Computed values

Formula & Symmetry & Theory & Mean atomic volume [Å³ per atom] \\
\hline
Ca3RhC4 & C2/m & HSEsol & 15.7 \\